DFT results

Crystal & Symmetry & Functional & Remark & Enthalpy of mixing ΔH$_{mix}$ from the R3m end members Ba$_{3}$SiS$_{4}$O and Ba$_{3}$SiSe$_{4}$O [meV atom⁻¹] \\
\hline
Ba$_{3}$SiSe$_{2}$S$_{2}$O & Cm & hybrid DFT (HSE06) & doubtful: it includes the strain energy of another functional's geometry & -6.042 \\